Simulation summary

When the reaction MoCp2Cl2* + Si(CH3)3* → MoCp2Cl* + SiCl(CH3)3* on Mo(110) is calculated with optB88-vdW//rev-vdW-DF2 (remark: the same calculation in rev-vdW-DF2 missed its lab check; the barrier may be far too high, as the path may not begin at the reactant's lowest pose), the activation energy relative to the separately adsorbed reactants is 2.76 eV.